InAlO3 [R3m], (0001) plane strained biaxially by -1.5%, remaining dimensions unchanged | DFT (PBEsol) | mean nearest-neighbor separation: 1.920 Å | shortest bond length from O to its first coordination sphere: 1.844 Å | longest O–X distance (X = first-shell neighbor): 1.888 Å
cubic perovskite rubidium zinc fluoride, lattice fixed to that of KZnF3 | DFT (PBEsol) | mean nearest-neighbor separation: 2.191 Å | mean distance d_avg of the 12 nearest atoms from the Rb site: 2.862 Å
Sc3BSn [Pm-3m], lattice fixed to that of Sc3BPb | DFT (PBEsol) | mean nearest-neighbor separation: 2.507 Å | mean distance d_avg of the 12 nearest atoms from the Sn site: 3.274 Å
Li3Al2 [R-3m], lattice fixed to that of Li3In2 | DFT (PBEsol) | mean nearest-neighbor separation: 2.832 Å | mean distance d_avg of the 14 nearest atoms from the Al site: 3.065 Å
V2TlS2 [I4/mmm], lattice fixed to that of Ni2TlS2 | DFT (PBEsol) | mean nearest-neighbor separation: 2.503 Å | mean distance d_avg of the 4 nearest atoms from the V site: 2.345 Å
fcc calcium, (111) plane strained biaxially by +2%, remaining dimensions unchanged | DFT (PBEsol) | mean nearest-neighbor separation: 3.884 Å | shortest bond length from Ca to its first coordination sphere: 3.884 Å | longest Ca–X distance (X = first-shell neighbor): 3.935 Å
MgHgS2 [P-4m2], (001) plane strained biaxially by +2%, remaining dimensions unchanged | DFT (PBEsol) | mean nearest-neighbor separation: 2.507 Å | shortest bond length from Hg to its first coordination sphere: 2.577 Å | longest Hg–X distance (X = first-shell neighbor): 2.577 Å
zinc gallate [Fd-3m], lattice fixed to that of ZnAl2O4 | DFT (PBEsol) | mean nearest-neighbor separation: 1.912 Å | mean distance d_avg of the 6 nearest atoms from the Ga site: 1.944 Å